{"formula": "gaseous Al(NEt2)⁺", "case": "doublet, cation of: (diethylamido)aluminium", "xc": "ωB97X-D3(BJ)", "internuclear separation R(Al–N) [Å]": 1.739}
{"formula": "gaseous AlH2(dmap)", "case": "dmap: 1-dimethylamino-2-propoxide", "xc": "PBE0-D3(BJ)", "Al-N coordination bond length, from central Al to ligand N [Å]": 2.053, "Al-O coordination bond length, from central Al to ligand O [Å]": 1.752, "Al-H coordination bond length, from central Al to ligand H [Å]": 1.595, "q(Al) from IAO population analysis, central atom [e]": 0.86, "Bader charge on the central Al [e]": 2.36}
{"formula": "product complex of the gas-phase ligand exchange Cu(iPr-amd) + Al(CH3)2Cl → CuCl + Al(iPr-amd)(CH3)2", "case": "singlet; iPr-amd: N,N'-diisopropylacetamidinate", "xc": "ωB97X-D3(BJ)", "Al-N bond distance (bond that forms during the reaction) [Å]": 1.91, "Al-N MBO (bond formed on reaction)": 1.44}
{"formula": "the first transition state in the aqueous cleavage of the Al-N bond of Al(OH)2(H2O)-NHAl(OH)2(H2O) (a cluster model of AlN) by NH2OH (by its O)", "case": "3 further explicit waters, etchant at 1 mol/L, a path on which the metal first binds the new group; at this point: Al-O forms and H transfer", "xc": "B3LYP-D4/C-PCM", "interatomic distance r(Al-N) for the bond to the departing group [Å]": 1.952, "magnitude of the imaginary wavenumber [1/cm]": 209, "forming Al–O bond distance [Å]": 2.114, "bond angle between the attacking and departing groups [deg]": 86}
{"formula": "gaseous Al(NMe2)⁺", "case": "doublet, cation of: (dimethylamido)aluminium", "xc": "ωB97X-D3(BJ)", "internuclear separation R(Al–N) [Å]": 2.068}
{"formula": "the gas-phase protolysis Al(CH3)3 + (CH3)3CNH2 → Al((CH3)3CNH)(CH3)2 + CH4", "xc": "ωB97X-D3(BJ)", "length of the newly formed Al–N bond in the first product [Å]": 1.78, "MBO of the newly formed Al–N bond in product 1": 1.21, "Hirshfeld charge q(Al) in the first product [e]": 0.56, "H–C internuclear separation for the new bond in the second-listed product [Å]": 1.10, "Mayer's bond order for the new hydrogen-carbon bond in the second-listed product": 1.00}
{"formula": "gaseous Al(NCO)", "case": "name: (isocyanato)aluminium", "xc": "ωB97X-D3(BJ)", "internuclear separation R(Al–N) [Å]": 1.808}
{"formula": "transition state of the gas-phase ligand exchange Ru(Me-amd)2(CO)2 + AlH3 → RuH(Me-amd)(CO)2 + AlH2(Me-amd)", "case": "singlet path, step 1 of 2; Me-amd: N,N'-dimethylacetamidinate", "xc": "ωB97X-D3(BJ)", "Al-N bond distance (bond that forms during the reaction) [Å]": 1.96, "Al-N MBO (bond formed on reaction)": 0.56}
{"formula": "Cu", "sg": "Fm-3m", "case": "interstitial N paired with Al substituting for Cu, 108-site supercell", "xc": "r²SCAN", "Al–N separation in the most stable configuration found [Å]": 1.85}
{"formula": "second transition state in the aqueous cleavage of the Al-N bond of [Al(OH)3-NH2]⁻ (a cluster model of AlN in an alkali) by HF2⁻", "case": "3 further explicit waters, etchant at 1 mol/L, a path on which the metal first binds the new group; at this point: Al-N breaks", "xc": "B3LYP-D4/C-PCM", "remark": "continuum solvation is poor at so high a charge", "interatomic distance r(Al-N) for the bond to the departing group [Å]": 3.004, "magnitude of the imaginary wavenumber [1/cm]": 110}
{"formula": "gaseous AlH(N(CH3)2)2", "xc": "PBE0-D3(BJ)", "Al-N coordination bond length, from central Al to ligand N [Å]": 1.776, "Al-H coordination bond length, from central Al to ligand H [Å]": 1.579, "q(Al) from IAO population analysis, central atom [e]": 1.00, "Bader charge on the central Al [e]": 2.35}
{"formula": "gaseous Al(NEtMe)3", "xc": "PBE0-D3(BJ)", "central-atom-to-ligand Al-N distance [Å]": 1.780, "partial charge on the central Al from IAO population analysis [e]": 1.17, "Bader charge of the central Al atom [e]": 2.43}